TiAl3-type Pd3In (I4/mmm), Ir substituting for In, 1 in 8 by LDA -> density of electronic states g(E) within roughly 0.4 eV on either side of the Fermi level 0.753 states/eV per atom
ScTiNi4Al2 (P4/mmm), Ta substituting for Ti, 1 in 4 by r²SCAN -> density of electronic states g(E) within roughly 0.4 eV on either side of the Fermi level 0.636 states/eV per atom